DFT results

The neutral point defect In_Al in tetragonal AlInLi2Se4 [I-42m] (periodic cell with 40 atoms) was studied in DFT-r2SCAN, where its average outward breathing displacement of the defect's nearest neighbours equals 0.189 Å and its largest atomic shift in the host crystal equals 0.189 Å.
A (110) slab of RhMnZr2 (~11 Å thick, outermost Mn replaced by Ti) was studied in DFT-r2SCAN, where its total magnetic moment per atom equals 0.24 Bohr magnetons per atom.